Formula & Space group & Functional & Density of states within about 0.4 eV of the Fermi level [states/eV per atom] \\
\hline
TiMo$_3$ & Immm, no. 71 & r2SCAN+SOC & 0.662 \\